Calculated properties

Within PBE-D4, Mg2(difluoroterephthalate)(terephthalate)(dabco) is found to have a binding energy of NF₃ of 16.6 kJ/mol, a mass density (ρ) of 0.728 g/cm³, a diameter of the largest included sphere (D_i) of 9.18 Å and a pore-limiting diameter (PLD) of 7.4 Å.
Mg2(difluoroterephthalate)(difluoroterephthalate)(tetrazine) at +1% strain was studied in PBE-D3, where its binding energy of NF₃ equals 14.5 kJ/mol, its mass density (ρ) equals 0.744 g/cm³, its diameter of the largest included sphere (D_i) equals 9.05 Å and its pore-limiting diameter (PLD) equals 7.4 Å.
Mg2(difluoroterephthalate)(terephthalate)(dabco) at +1% strain was studied in PBE-D3, where its binding energy of NF₃ equals 16.7 kJ/mol, its mass density (ρ) equals 0.716 g/cm³, its diameter of the largest included sphere (D_i) equals 9.36 Å and its pore-limiting diameter (PLD) equals 7.6 Å.